At the r²SCAN level, Mg₂Pt₅ZnSi₂ (P4/mbm, no. 127) shows a free-carrier plasma frequency of 4.91 eV, a vF,rms of 6.12 ×10⁵ m/s, a bulk resistivity × electron mean free path of 14.0 ×10⁻¹⁶ Ω m², a ħω_p,min of 3.53 eV, a max. plasma freq. of 6.90 eV and a ρλ product along the best axis of 8.20 ×10⁻¹⁶ Ω m². At the r²SCAN level, Sc3Rh4Zn (R-3m) (remark: metallic, and in good metals electrons carry most of the heat) shows a Pugh's ratio B/G of 2.41, a vl of 5.49 km/s, a transverse wave speed cT of 2.84 km/s, an average sound speed v_avg of 3.17 km/s, a Debye temperature of 378 K and a minimum lattice thermal conductivity of 0.99 W m-1 K-1. According to r²SCAN, Nb2Pd9Ga (P4/mmm) has a niobium electric field gradient (Vzz) of 1.73 ×10²¹ V/m², a η of the EFG at Nb of 0.00, a magnitude of e²qQ/h at the Nb site of 13.4 MHz, a highest NQR transition frequency for Nb of 2.23 MHz, a gallium electric field gradient (Vzz) of 0.33 ×10²¹ V/m² and a η of the EFG at Ga of 0.00. At the HSE06 level, Ni₂CoCl₆ (C2/m, no. 12) shows a calculated min. direct gap of 4.23 eV.